Computed values

| formula | case | method | remark | log10(k$_{des}$/s⁻¹) at 200 °C | log10(k$_{des}$/s⁻¹) at 300 °C | log10(k$_{des}$/s⁻¹) at 400 °C |
|---|---|---|---|---|---|---|
| AlH$_{2}$(acetylacetonate) adsorbed on Al/Ni-terminated NiAl(110) | acac: acetylacetonate | detailed balance with unit sticking on RPBE//rev-vdW-DF2 | the same calculation in rev-vdW-DF2 missed its lab check on binding energies | 7.4 | 9.2 | 10.4 |
| CH3CH2CHCH2 adsorbed on Ru(0001) | - | detailed balance with unit sticking on optB88-vdW//rev-vdW-DF2 | the same calculation in rev-vdW-DF2 missed its lab check on binding energies | 2.0 | 4.8 | 6.7 |
| SiFI3 adsorbed on Ni/Si-terminated NiSi(111) | - | detailed balance with unit sticking on optB88-vdW//rev-vdW-DF2 | the same calculation in rev-vdW-DF2 missed its lab check on binding energies | 9.1 | 10.5 | 11.4 |
| Zn(N(CH3)2)(C2H5) adsorbed on Mo(110) | - | detailed balance with unit sticking on rev-vdW-DF2 | this method missed its lab check on binding energies | -10.5 | -5.7 | -2.3 |
| HN(CH$_{3}$)$_{2}$ adsorbed on CoAl(110) exposing both Al and Co atoms | - | detailed balance with unit sticking on rev-vdW-DF2 | this method missed its lab check on binding energies | 6.6 | 8.4 | 9.7 |
| MoOI4 adsorbed on Mo/Si-terminated tetragonal MoSi2(110) | - | detailed balance with unit sticking on r²SCAN+rVV10//rev-vdW-DF2 | the same calculation in rev-vdW-DF2 missed its lab check on binding energies | -52.5 | -40.1 | -31.3 |
| AlH$_{2}$(CH$_{2}$CHCH$_{2}$) adsorbed on RhAl(110) exposing both Al and Rh atoms | - | detailed balance with unit sticking on rev-vdW-DF2 | this method missed its lab check on binding energies | -17.2 | -11.4 | -7.3 |
| Si$_{2}$H$_{6}$ surface species on a TaSi$_{2}$(10$\bar{1}$2) slab with silicon termination | - | detailed balance with unit sticking on rev-vdW-DF2 | this method missed its lab check on binding energies; an adsorbate has partly split | 2.9 | 5.4 | 7.2 |
| Cu(iPr-amd) adsorbed on Cu(111) | iPr-amd: N,N'-diisopropylacetamidinate | detailed balance with unit sticking on RPBE//rev-vdW-DF2 | the same calculation in rev-vdW-DF2 missed its lab check on binding energies | 7.7 | 9.7 | 11.1 |
| SiF2 adsorbed on Si-terminated tetragonal WSi2(112) | - | detailed balance with unit sticking on r²SCAN+rVV10//rev-vdW-DF2 | the same calculation in rev-vdW-DF2 missed its lab check on binding energies | -6.8 | -2.7 | 0.2 |
| cyclo[CH2CH2CH2CHCH] adsorbed on Ru/Si-terminated CsCl-type RuSi(110) | - | detailed balance with unit sticking on rev-vdW-DF2 | this method missed its lab check on binding energies | 7.0 | 8.8 | 10.1 |
| RhCl(PF3)2 on Si-terminated RhSi(011) (MnP prototype, axes b < a < c) | - | detailed balance with unit sticking on optB88-vdW//rev-vdW-DF2 | the same calculation in rev-vdW-DF2 missed its lab check on binding energies | -22.7 | -15.6 | -10.7 |
| CH$_{3}$ surface species on a RuAl(100) slab with aluminum termination | - | detailed balance with unit sticking on rev-vdW-DF2 | this method missed its lab check on binding energies | -8.4 | -4.3 | -1.4 |
| C$_{2}$H$_{6}$ adsorbed on CoSi(100) exposing both Co and Si atoms | - | detailed balance with unit sticking on r²SCAN+rVV10//rev-vdW-DF2 | the same calculation in rev-vdW-DF2 missed its lab check on binding energies; the slab's lower magnetic state isn't used | 10.2 | 10.9 | 11.4 |
| CH$_{3}$NCHC(CH$_{2}$)OH/δ-Ni$_{2}$Si(100) (Ni-terminated, axes b < a < c) | - | detailed balance with unit sticking on optB88-vdW//rev-vdW-DF2 | the same calculation in rev-vdW-DF2 missed its lab check on binding energies | -2.8 | 0.8 | 3.4 |
| AlI$_{3}$ surface species on an Al$_{3}$Ta(110) slab with aluminum termination | - | detailed balance with unit sticking on r²SCAN+rVV10//rev-vdW-DF2 | the same calculation in rev-vdW-DF2 missed its lab check on binding energies | -11.3 | -6.4 | -3.0 |
| C2H2 adsorbed on Si-terminated C54-TiSi2(111) | - | detailed balance with unit sticking on RPBE//rev-vdW-DF2 | the same calculation in rev-vdW-DF2 missed its lab check on binding energies | -1.8 | 1.5 | 3.8 |
| CH2CCCCH2 adsorbed on Co/Si-terminated CoSi2(110) | - | detailed balance with unit sticking on r²SCAN+rVV10//rev-vdW-DF2 | the same calculation in rev-vdW-DF2 missed its lab check on binding energies | -19.3 | -12.5 | -7.8 |
| CH3C(CH3)NH adsorbed on N-terminated ε-TaN(10-11) | - | detailed balance with unit sticking on rev-vdW-DF2 | this method missed its lab check on binding energies | -12.8 | -7.3 | -3.5 |
| AlH3 adsorbed on W(110) | - | detailed balance with unit sticking on rev-vdW-DF2 | this method missed its lab check on binding energies | -20.2 | -14.0 | -9.6 |
| AlH$_{2}$(CH$_{3}$) adsorbate on Al-terminated γ-TiAl (110) | - | detailed balance with unit sticking on RPBE//rev-vdW-DF2 | the same calculation in rev-vdW-DF2 missed its lab check on binding energies | 1.9 | 4.5 | 6.3 |
| Ir(111) with adsorbed CH$_{3}$CHO | - | detailed balance with unit sticking on optB88-vdW//rev-vdW-DF2 | the same calculation in rev-vdW-DF2 missed its lab check on binding energies | 9.3 | 10.8 | 11.9 |
| Al(pentane-2,4-dionato)Cl$_{2}$ adsorbate on IrAl(110) with mixed Al/Ir termination | acac: acetylacetonate | detailed balance with unit sticking on optB88-vdW//rev-vdW-DF2 | the same calculation in rev-vdW-DF2 missed its lab check on binding energies; some starts fell apart, so it may be short-lived | 2.1 | 5.4 | 7.6 |
| Co(0001) with adsorbed CH$_{3}$CCH | - | detailed balance with unit sticking on RPBE//rev-vdW-DF2 | the same calculation in rev-vdW-DF2 missed its lab check on binding energies | -0.9 | 2.3 | 4.5 |